HSEsol gives rhombohedral HgMg₄STe₄ in R3m an electron band mass of 0.14 m0.
DFT-PBEsol predicts that HfNiCuSi2 in I-4m2 has a single-crystal elastic constant C33 of 288.8 GPa, a single-crystal elastic constant C44 of 101.5 GPa, a ν (Hill average) of 0.292, a longitudinal wave speed c_L in a polycrystal of 5.772 km/s, a polycrystalline transverse sound velocity of 3.127 km/s and an elastic Debye temperature θ_D of 436.2 K.
DFT (LDA) gives Ti2Si in P-62m a volume per atom of 15.0 Å^3/atom.
DFT-HSE06 predicts that Ca2CoZnO2Se2 in P3m1 (remark: not the ground state) has a net magnetic moment μ of 0.38 μ_B/atom.